{"compound": "Tl2Ga2SeS3", "space_group": "Pma2", "method": "DFT (PBEsol)", "ρ [g cm⁻³]": 6.378, "mean nearest-neighbor separation [angstrom]": 2.539, "lattice parameter a [angstrom]": 6.239, "lattice parameter b [angstrom]": 7.768, "length of lattice vector c [angstrom]": 7.772, "average distance d_avg from S to the 2 nearest atoms [angstrom]": 2.328}
{"compound": "VHfO4", "space_group": "P21/m", "method": "DFT (PBE)", "ρ [g cm⁻³]": 4.431, "mean nearest-neighbor separation [angstrom]": 1.858, "lattice parameter a [angstrom]": 6.206, "lattice parameter b [angstrom]": 3.858, "length of lattice vector c [angstrom]": 9.193, "conventional unit-cell parameter β [°]": 92.46}
{"compound": "SrLi3", "space_group": "Fm-3m", "method": "DFT (PBEsol)", "ρ [g cm⁻³]": 1.523, "mean nearest-neighbor separation [angstrom]": 3.373, "lattice parameter a [angstrom]": 7.791, "average distance d_avg from Sr to the 8 nearest atoms [angstrom]": 3.373, "average distance d_avg from Li to the 8 nearest atoms [angstrom]": 3.373}
{"compound": "MoO3", "space_group": "P4/nmm", "measured": "MoO3 (orthorhombic, Pnma): density = 4.69 g/cm³", "method": "DFT (PBEsol)", "ρ [g cm⁻³]": 4.268, "mean nearest-neighbor separation [angstrom]": 1.802, "lattice parameter a [angstrom]": 5.266, "length of lattice vector c [angstrom]": 4.039, "average distance d_avg from Mo to the 6 nearest atoms [angstrom]": 1.933}
{"compound": "Nb2CN", "space_group": "P4/mmm", "method": "DFT (PBEsol)", "ρ [g cm⁻³]": 8.174, "mean nearest-neighbor separation [angstrom]": 2.205, "average distance d_avg from C to the 6 nearest atoms [angstrom]": 2.208, "average distance d_avg from N to the 6 nearest atoms [angstrom]": 2.208}
{"compound": "Li8PNH2", "space_group": "I-4", "method": "DFT (PBEsol)", "ρ [g cm⁻³]": 1.207, "mean nearest-neighbor separation [angstrom]": 1.964, "lattice parameter a [angstrom]": 5.087, "length of lattice vector c [angstrom]": 10.90, "average distance d_avg from N to the 8 nearest atoms [angstrom]": 2.092, "average distance d_avg from P to the 8 nearest atoms [angstrom]": 2.402}
{"compound": "ordered GaSb0.8As0.2", "space_group": "I-4", "method": "DFT (PBE)", "ρ [g cm⁻³]": 5.276, "mean nearest-neighbor separation [angstrom]": 2.597, "lattice parameter a [angstrom]": 9.674, "length of lattice vector c [angstrom]": 6.124, "average distance d_avg from Sb to the 4 nearest atoms [angstrom]": 2.686}
{"compound": "ZnCd", "space_group": "C2/m", "method": "DFT (PBEsol)", "ρ [g cm⁻³]": 8.193, "mean nearest-neighbor separation [angstrom]": 2.724, "lattice parameter a [angstrom]": 11.61, "lattice parameter b [angstrom]": 2.797, "length of lattice vector c [angstrom]": 4.769, "conventional unit-cell parameter β [°]": 111.4}